When Mn substituting for Al at the Σ5 (310)[001] symmetric tilt grain boundary in θ-CuAl2 (solute coverage 2.2 atoms/nm²) is calculated with GGA-PBEsol (remark: may include another fault beside the boundary), the local magnetic moment on the Mn solute is 3.32 Bohr magnetons.

When NiAl (CsCl-type) Σ9[1-10](221) STGB with Mn on Al sites (solute coverage 1.35 atoms/nm²) is calculated with GGA-PBEsol (remark: a lower structure may exist), the local magnetic moment on the Mn solute is 3.23 Bohr magnetons.

When Mn at the (20-21)[1-210] symmetric tilt grain boundary in hcp Ru (substituting for Ru, 1.39 solute atoms per nm²) is calculated with LDA, the local magnetic moment on the Mn solute is 2.64 Bohr magnetons.